Simulation summary

1. CrNbC2 [R-3m]: LDA net moment 0.32 μB/atom
2. CoAgAl [P3m1]: WC net moment 0.35 μB/atom
3. Ni6Co6YB6 [R-3m, No. 166]: PBE net moment 0.05 μB/atom
4. tetragonal scheelite BiVO4 [I41/a]: PBE+U net moment 0.00 μB/atom